Simulation summary

According to PBE+D3(BJ), Mg2ZnCl6 (space group C2/m) (biaxial ε∥ = -1%, (100) plane) has a calculated direct gap Eg,dir of 4.798 eV.

According to PBE, Ca2ZnO3 (space group Immm) (biaxial ε∥ = +2.4%, (001) plane) has a calculated direct gap Eg,dir of 2.524 eV.